{"formula": "rutile SnO2", "sg": "P42/mnm", "case": "Ca on Sn's site, charge +1, spin 3/2, about Cs symmetry, nucleus: Sn with 6 O at 1.99 to 2.15 Å, 2.15 Å from the atom with the most spin", "xc": "DFT-HSE06", "remark": "the ground state is unsure; the isotropic part lacks core polarization", "principal ¹¹⁹Sn hyperfine value (smallest in size) [MHz]": 41.5, "principal ¹¹⁹Sn hyperfine value (middle in size) [MHz]": 43.0, "principal ¹¹⁹Sn hyperfine value (largest in size) [MHz]": 46.9}
{"formula": "cubic gallium arsenide", "case": "Ga-site vacancy adjacent to substitutional Sn on the Ga site, charge 0, spin 1, about Cs symmetry, nucleus: Sn with 4 As at 2.58 to 2.61 Å, part of the defect, 5.93 Å from the atom with the most spin", "xc": "DFT-HSE06", "remark": "probably depends on the cell's size; the isotropic part lacks core polarization", "principal ¹¹⁹Sn hyperfine value (smallest in size) [MHz]": -15.9, "principal ¹¹⁹Sn hyperfine value (middle in size) [MHz]": -16.4, "principal ¹¹⁹Sn hyperfine value (largest in size) [MHz]": -32.7}